Formula, Symmetry, Method, Result
SrLa3Au2, Pmc2_1, DFT (r2SCAN), minimum La–Au interatomic distance 3.03 Å; minimum Sr–Au interatomic distance 3.17 Å
C10H12F8, P2_1/c, r²SCAN+rVV10, minimum C–H interatomic distance 1.09 Å; minimum C–F interatomic distance 1.35 Å; shortest C–C bond length 1.52 Å
V3Al, P4/mmm, DFT (r2SCAN), shortest V–V bond length 2.57 Å; minimum V–Al interatomic distance 2.71 Å
Ti2NbRu3, P4/mmm, DFT (r2SCAN), minimum Ti–Ru interatomic distance 2.65 Å; minimum Nb–Ru interatomic distance 2.74 Å
NbV2Rh, Ama2, DFT (r2SCAN), minimum Nb–V interatomic distance 2.43 Å; shortest V–V bond length 2.44 Å; minimum V–Rh interatomic distance 2.69 Å
BaRh6Sb4, P-6m2, DFT (r2SCAN), minimum Rh–Sb interatomic distance 2.64 Å; minimum Ba–Sb interatomic distance 3.29 Å
Cs3Ca2CdF9, P-3m1, DFT (r2SCAN), minimum Cd–F interatomic distance 2.24 Å; minimum Ca–F interatomic distance 2.25 Å; minimum Cs–F interatomic distance 3.17 Å
Ag2Mn2TaS6, C2/m, DFT (r2SCAN), minimum Ta–S interatomic distance 2.42 Å; minimum Mn–S interatomic distance 2.45 Å; minimum Ag–S interatomic distance 2.69 Å
Mg3IrAg, Cmcm, DFT (r2SCAN), minimum Mg–Ir interatomic distance 2.66 Å; minimum Mg–Ag interatomic distance 2.73 Å
TiPdPtZn, I-4m2, DFT (r2SCAN), minimum Pd–Zn interatomic distance 2.71 Å; minimum Ti–Pd interatomic distance 2.71 Å; minimum Ti–Pt interatomic distance 2.71 Å
ScZrRhZn, F-43m, DFT (r2SCAN), minimum Sc–Rh interatomic distance 2.85 Å; minimum Sc–Zn interatomic distance 2.85 Å; minimum Zr–Rh interatomic distance 2.85 Å
Sc6Ga2Sn, Immm, DFT (r2SCAN), shortest Ga–Ga bond length 2.46 Å; minimum Sc–Ga interatomic distance 2.69 Å; minimum Sc–Sn interatomic distance 3.03 Å
C8H32Mg2N2O24, P-1, r²SCAN+rVV10, minimum H–O interatomic distance 0.97 Å; minimum C–O interatomic distance 1.25 Å; minimum N–C interatomic distance 1.33 Å; minimum Mg–O interatomic distance 2.04 Å
Sr6Ca2Mn5Fe3O24, P2, r²SCAN+U, minimum Fe–O interatomic distance 1.89 Å; minimum Mn–O interatomic distance 1.89 Å; minimum Ca–O interatomic distance 2.49 Å; minimum Sr–O interatomic distance 2.56 Å
SrCa3N2I2, P3m1, DFT (r2SCAN), minimum Ca–N interatomic distance 2.52 Å; minimum Sr–N interatomic distance 2.60 Å; minimum Ca–I interatomic distance 3.29 Å
NiGaAl4, I41/amd, DFT (r2SCAN), minimum Ni–Al interatomic distance 2.44 Å; minimum Ga–Al interatomic distance 2.60 Å
YMgPt, Pnma, DFT (r2SCAN), minimum Mg–Pt interatomic distance 2.76 Å; minimum Y–Pt interatomic distance 2.96 Å
MgTi2Ir2, P4/mbm, DFT (r2SCAN), minimum Ti–Ir interatomic distance 2.61 Å; minimum Mg–Ir interatomic distance 2.87 Å
C18H14N4OS, P2_1, r²SCAN+rVV10, minimum C–H interatomic distance 1.08 Å; minimum C–O interatomic distance 1.22 Å; minimum C–N interatomic distance 1.29 Å; shortest C–C bond length 1.38 Å; shortest N–N bond length 1.39 Å; minimum C–S interatomic distance 1.66 Å
K2B2Se7, C2/c, r²SCAN+rVV10, minimum B–Se interatomic distance 2.04 Å; minimum K–Se interatomic distance 3.28 Å
ScTi4In5, P4/mmm, DFT (r2SCAN), minimum Ti–In interatomic distance 3.00 Å; shortest In–In bond length 3.02 Å; shortest Sc–Sc bond length 3.02 Å; shortest Ti–Ti bond length 3.02 Å
Fe2Ni7, P-31m, DFT (r2SCAN), minimum Fe–Ni interatomic distance 2.47 Å; shortest Ni–Ni bond length 2.47 Å
Hf4Fe3Rh, Pmmm, DFT (r2SCAN), minimum Hf–Fe interatomic distance 2.69 Å; minimum Hf–Rh interatomic distance 2.75 Å
Cs2Cu3PdF12, R-3m, r²SCAN+U, minimum Cu–F interatomic distance 1.90 Å; minimum Pd–F interatomic distance 1.92 Å; minimum Cs–F interatomic distance 3.09 Å
CaAgIn2Br5, Cmc2_1, r²SCAN+rVV10, minimum Ag–Br interatomic distance 2.59 Å; minimum Ca–Br interatomic distance 2.89 Å; minimum In–Br interatomic distance 3.17 Å
HfTiAl4, F-43m, DFT (r2SCAN), shortest Al–Al bond length 2.59 Å; minimum Hf–Al interatomic distance 3.04 Å; minimum Ti–Al interatomic distance 3.04 Å
Er5Ni3Al3Ge4, Pmmn, DFT (r2SCAN), minimum Ni–Ge interatomic distance 2.42 Å; minimum Ni–Al interatomic distance 2.60 Å; minimum Er–Ni interatomic distance 2.79 Å
Ba2AgAu4Sb3, P-4m2, r²SCAN+rVV10, minimum Au–Sb interatomic distance 2.70 Å; minimum Ag–Au interatomic distance 2.77 Å; minimum Ba–Au interatomic distance 3.62 Å
C14 WBe2, P6_3/mmc, DFT (r2SCAN), shortest Be–Be bond length 2.17 Å; minimum W–Be interatomic distance 2.60 Å
PSeBr, P2_1/c, r²SCAN+rVV10, minimum P–Se interatomic distance 2.28 Å; minimum P–Br interatomic distance 2.30 Å
Pd5ZnS, P4/mmm, DFT (r2SCAN), minimum Pd–S interatomic distance 2.45 Å; shortest Pd–Pd bond length 2.75 Å; minimum Pd–Zn interatomic distance 2.75 Å
CaYSi4, Immm, DFT (r2SCAN), shortest Si–Si bond length 2.34 Å; minimum Y–Si interatomic distance 3.08 Å; minimum Ca–Si interatomic distance 3.09 Å